CaY2Se2S2(001) (space group P2/m), outermost layer a half layer of Ca, subsurface Se
functional: r2SCAN+rVV10
tensile surface stress averaged over directions: -0.4 N/m